DFT results

When the gas-phase dissociative electron attachment e⁻ + Hf(MeCp)2Me(OMe) → Hf(MeCp)2(OMe) + CH3⁻ is calculated with PBE0-D3(BJ)//ωB97X-D3(BJ) (remark: not checked against measurements), the thermodynamic threshold energy at 0 K is 2.76 eV.
We ran r²SCAN on r²SCAN+rVV10 geometries on an S atom (bonded to 2 O) of intact adsorbed SO2 on bare (100)-oriented silicon surface with asymmetric dimers in a primitive (2×2) pattern (adsorbate coverage of 0.85 per nm²) and found that its Bader charge on S in the ground state is 1.09 e.
We ran DD-RSH-CAM on La on Si's site in 3C-SiC (F-43m) and found that its r_min(La–C), charge state q = +1 is 2.30 Å, its displacement of La from the lattice site in charge state +1 is 0.22 Å, its r_min(La–C), charge state q = 0 is 2.29 Å, its displacement of La from the lattice site in charge state 0 is 0.22 Å, its r_min(La–C), charge state q = -1 is 2.29 Å and its displacement of La from the lattice site in charge state -1 is 0.02 Å.
We ran r2SCAN on interstitial Pd in diamond-cubic Ge (Fd-3m) (in the lowest form on its migration path) (remark: this method missed its lab check) and found that its relaxation volume in charge state 0 is 15.2 Å³.
We ran r2SCAN on InAs (F-43m) with Se on 3.7% of the As sites (6.6×10²⁰ cm⁻³) (periodic array of neutral dopants, at the undoped r2SCAN+rVV10 lattice, no spin-orbit coupling) (remark: not checked against measurements) and found that its rms electron–defect scattering matrix element of the dopant multiplied by supercell volume Ω, for q = 0.60 Å⁻¹ at 1.21 eV from the conduction band edge is 76 eV Å³.
We ran transition-state theory on rev-vdW-DF2//r²SCAN+rVV10 on the reaction MoCl5 → MoCl4* + Cl* at a full inhibitor layer of acetylacetone (enol) (bound by Hacac + OH* → C5H7O2* + H2O; 2.8 per nm²), less one molecule per cell, on native oxide of Co metal (wurtzite CoO(0001) model, 5.7 bridging OH groups per nm²) (1.40 nm² supercell, gas pressure 10 Pa) (remark: not checked against measurements; a product has no bond to the surface, and might desorb; a surface atom is drawn up, over an unknown barrier; its electronic state is in doubt; the product can fall back, so it assumes a further step that takes 1 s; this method nearly closes the oxide's gap; with estimated vibrations) and found that its log10 of the site-normalised net rate (s⁻¹) at 250 °C, parallel reactions not considered is -7.3, its log10 of the site-normalised net rate (s⁻¹) at 400 °C, parallel reactions not considered is -5.6 and its log10 of the site-normalised net rate (s⁻¹) at 550 °C, parallel reactions not considered is -4.4.
We ran LAK on r²SCAN geometries on an O atom (bonded to 1 Ga and 3 Zn at 1.84 to 2.11 Å) in amorphous In-Ga-Zn-O (In:Ga:Zn = 2:1:3) (undefected host, quenched structure no. 2) (remark: such values missed their lab check; a learned potential made the glass) and found that its nuclear quadrupole coupling constant C_Q of ¹⁷O is -2.53 MHz.
We ran rev-vdW-DF2 on Al(CH3) on Ir(111) (supercell area of 1.03 nm²) (remark: not checked against measurements; at best metastable in rev-vdW-DF2; a forced packing, past saturation) and found that its average formation energy per adsorbed species at 12.6 per square nanometre, referred to solid aluminum and the gases CH4 and H2 is -0.21 eV.
When an O atom (bonded to 1 Ga and 2 Zn; 3.67 Å from the defect) at an O vacancy (charge 0; the missing O was bonded to 2 In and 2 Zn; nearest metals Zn at 1.7 Å, Zn at 1.8 Å, In at 2.4 Å, In at 2.7 Å and Zn at 2.7 Å) in amorphous In-Ga-Zn oxide (In:Ga:Zn = 5:1:3) is calculated with r2SCAN (remark: such values missed their lab check; a learned potential made the glass), the nuclear quadrupole coupling constant C_Q of ¹⁷O is 4.36 MHz and the ηQ is 0.83.
We ran LAK on r²SCAN geometries on an O atom (neighbours Ga at 1.87 Å (which has 4 O), Zn at 2.01 Å (4 O), In at 2.20 Å (5 O); 3.89 Å from the defect) at an O vacancy holding one H (charge -1; as H on metal; the missing O was bonded to 3 In and 1 Ga; nearest metals Ga at 2.0 Å, In at 2.2 Å, In at 2.3 Å, In at 2.7 Å and In at 3.0 Å) in low-density amorphous InGaZnO4 (5.53 g/cm³) (remark: such values missed their lab check; a learned potential made the glass; metals trap two of the electrons, and in HSE06 such forms are almost never as stable as charge +1) and found that its nuclear quadrupole coupling constant C_Q of ¹⁷O is 3.69 MHz and its ηQ is 0.12.
When the reaction O-H* + Mo(NtBu)2(NMe2)2 → O-Mo(NtBu)(NHtBu)(NMe2)2* (Mo(NtBu)2(NMe2)2 = bis(tert-butylimido)bis(dimethylamido)molybdenum) on amorphous SiO2 with 4.1 OH per nm² (1.45 nm² cell) is calculated with optB88-vdW//r²SCAN+rVV10 (remark: not checked against measurements; one patch of a glass that a learned potential made; the reference surface relaxed to a lower form; the slab has a lower form), the ΔE_rxn (separated reactants → adsorbed products) is -2.03 eV.
We ran optB88-vdW//r²SCAN+rVV10 on bis(tert-butylimido)bis(dimethylamido)molybdenum adsorbed on a full inhibitor layer of aniline (bound by aniline → C6H6N* + ½ H2; 2.0 per nm²), less one molecule per cell, on bare W(110) (1.48 nm² cell) (remark: not checked against measurements) and found that its adsorption energy of the intact molecule, negative when bound is -2.26 eV.
We ran PBE0-D3(BJ)//ωB97X-D3(BJ) on the dissociation of TiFCl2 into TiCl2 and F in the gas phase (remark: not checked against measurements) and found that its bond cleavage energy at 0 K is 5.95 eV.
We ran RPBE//rev-vdW-DF2 on Mo(CO)2 on O/Mo(110) at an O precoverage of 11.4 atoms/nm² (supercell area of 1.75 nm²) (remark: the same calculation in rev-vdW-DF2 missed its lab check on clean surfaces; the layer has a lower arrangement that the search missed) and found that its formation energy taking Mo(s), CH4(g), H2O(g) and H2(g) as the reference states is 5.05 eV.
When an In atom (bonded to 5 O; to 6 O without the defect; 2.49 Å from the defect) at an O vacancy (charge +2; the missing O was bonded to 4 In; nearest metals In at 2.3 Å, In at 2.3 Å, In at 2.5 Å, In at 3.0 Å and In at 3.2 Å) in amorphous In-Ga oxide (In:Ga = 3:1) is calculated with LAK on r²SCAN geometries (remark: such values missed their lab check, which had only other elements; a learned potential made the glass; includes a lasting rearrangement of the glass), the C_Q (e²qQ/h) of ¹¹⁵In is 132 MHz.
We ran PBEsol ΔSCF on r²SCAN+rVV10 geometries on a Si atom (bonded to 3 H and N) of intact adsorbed SiH3(NEt2) on Si-terminated bare CoSi2(111) surface (outermost trilayer Si-Co-Si) (adsorbate coverage of 0.91 per nm²) (remark: not checked against measurements; at best metastable, as a reacted form is lower) and found that its core-level Si 2p3/2 binding-energy shift (relative to Si bonded to 3 H and N in gaseous SiH3(NEt2), after adding the adsorbate-free surface's work function) is -0.21 eV.
We ran r²SCAN+rVV10 on the ligand transfer F* + Si(CH3)4 → CH3* + SiF(CH3)3, which hands CH3 to a top Al atom (originally bonded to 2 O and 2 F) on F-terminated α-Al2O3(0001) (10.2 F/nm²) (1.37 nm² supercell) (remark: the starting site has a lower form) and found that its d(C–Al) of the new bond in the product is 1.91 Å.
We ran RPBE//rev-vdW-DF2 on SiBrI3_ads → SiBrI2_ads + I_ads on silicon-terminated TiSi2(111) with the C54 structure and found that its saddle-point energy with respect to the gaseous reactant is 0.65 eV.
We ran HSE06 on O-vacancy defect near the interface of an amorphous Al2O3 film on amorphous In3GaZn2O8 (interface 1, depth 6.8 Å into a-In3GaZn2O8, CN(Ga) = 1, CN(In) = 1, CN(Zn) = 2) (remark: one site in one model; a metastable level; the glass itself may hold the carrier; includes a wider rearrangement of the stack; not converged with the cell's size; this method missed its lab check; includes rebonding) and found that its vertical trap level ET − EV(a-In3GaZn2O8) for charge +1 → 0 is 2.78 eV, its reorganisation energy released in charge state 0 after vertical charge transition from +1 is 0.70 eV, its vertical trap level ET − EV(a-In3GaZn2O8) for charge 0 → +1 is 1.05 eV, its reorganisation energy released in charge state +1 after vertical charge transition from 0 is 1.04 eV and its mass-weighted structural difference between the equilibrium geometries in charge states +1 and 0 is 14.7 amu^½ Å.
We ran rev-vdW-DF2 on the reaction HBr* → Br* + H* on Si-terminated ZrSi2(021) (axes c < a < b) (remark: the saddle is mainly another motion than the bond's breaking) and found that its Br-H bond length in the transition state (breaking bond) is 1.47 Å, its magnitude of the imaginary frequency at the transition state in the rigid-slab approximation is 330 cm-1, its q_ads(TS), net Bader charge is -0.06 e and its ΔZPE‡ (forward) is -0.04 eV.
We ran r²SCAN+rVV10 on a surface Al atom (bonded to 6 Ru and 3 Al, and to 2 C and Ru of the adsorbate; 0.1 Å below the adsorbate-free surface's top heavy atom) beside intact adsorbed tricarbonyl(1,3-cyclohexadiene)ruthenium on clean RuAl(110) (adsorbate coverage of 1.00 per nm²) and found that its Al–Ru(ads) bond length is 2.67 Å.
We ran r²SCAN+rVV10 on the removal of one surface atom as RuBr3(g) on bare Ru(0001) following bromine adsorption, 7.9 × 10¹⁴ cm⁻² Br added (0.76 nm² supercell) (remark: not checked against measurements; an upper bound) and found that its energy of removal at the most favourable site found, using surface ligands where any are needed is 6.99 eV.
We ran ωB97X-D3(BJ) on the TS for gas-phase protolytic ligand exchange between TiCl4 and CH3CH(CH3)OH forming Ti(CH3CH(CH3)O)Cl3 with release of HCl (on the S = 0 spin surface) and found that its imaginary frequency ν‡ (absolute value) is 866 cm-1 and its Hirshfeld fragment charge (first reactant) is -0.13 e.
When Nb(CH3)2Cl2* → Nb(CH3)2Cl* + Cl* on the Si-terminated NbSi2(10-12) surface is calculated with rev-vdW-DF2 (remark: the barrier may be far too high, as the path may not begin at the reactant's lowest pose), the Nb-Cl bond length in the transition state (breaking bond) is 2.94 Å, the magnitude of the imaginary frequency at the transition state in the rigid-slab approximation is 108 cm-1, the q_ads(TS), net Bader charge is -0.92 e and the ΔZPE‡ (forward) is -0.02 eV.